Calculated properties

Q: What does r²SCAN give for intermetallic Sr2Pd2Sn (No. 43)?
A: The crystallographic density D_x is 6.49 g/cm^3, the energy above the convex hull of competing phases is -22 meV/atom, the energy of cohesion is 3.80 eV atom⁻¹ and the density of states at the Fermi level is 0.09 per eV per atom.

Task: estimate the r²SCAN+rVV10 result for ordered Mg0.5Cd0.5S (No. 31).
Answer: magnetic moment per atom 0.0 μB/atom

Task: estimate the HSE06 result for HgGa4Sb4Te (R3m).
Answer: calculated electronic band gap 0.5 eV

Task: estimate the r²SCAN result for the (10-1) surface of Y5Pt2O12 (C2/m).
Answer: vacuum work function 4.0 eV

Task: estimate the an optimally tuned hybrid (PBE-based, with a spin-orbit correction) result for ordered Ga0.75Al0.25N (No. 6).
Answer: calculated optimally tuned hybrid-functional separation between the lowest direct gap and the fundamental gap 0.00 eV

Q: What does PBEsol give for RbNi4As3 (rubidium nickel arsenide) (No. 123) (wavelength: 633, thickness: 10)?
A: The minimum principal-axis plasma energy ħω_p,min is 0.82 eV, the ω_p,mid/ω_p,max (principal values) is 1, the reflectance R at λ = 633 nm is 62 %, the plasmonic figure of merit −ε′/ε″ at 633 nm is 0.58, the CIE L* is 78 and the a* value is 3.

Task: estimate the r²SCAN+rVV10 result for (H3O)2TiF6 (P41212).
Answer: formation energy from the elements -2.1 eV atom⁻¹

Task: estimate the r²SCAN+U result for KFeF4 (potassium iron fluoride) (No. 63).
Answer: lowest q = 0 optical vibrational frequency among the two magnetically ordered states 86 cm^-1 and spin-phonon shift at the Brillouin zone centre 12 cm^-1

Q: What does r²SCAN give for Sc4Ge3 (scandium germanide) (No. 220)?
A: The magnetic moment per atom is 0.0 μB/atom.

Task: estimate the rev-vdW-DF2 result for AgCuAl2S4 (silver copper aluminum sulfide) (No. 82).
Answer: crystallographic density D_x 3.70 g/cm^3 and energy above the convex hull of competing phases 12 meV/atom

Q: What does r²SCAN give for LiYMgMoO6 (No. 4) (remark: without LO-TO splitting)?
A: The maximum zone-center phonon frequency (no LO-TO splitting) is 830 cm^-1.

Measurements on CdGeP2 (I-42d) find an electronic permittivity of 9.85 (chalcopyrite).
Q: What does r²SCAN with independent particles and HSE06's gap give for chalcopyrite CdGeP2?
A: The spread of the absorption onset energy E_onset between polarisations is 0.22 eV and the high-frequency dielectric constant ε_∞ in the independent-particle approximation is 10.05.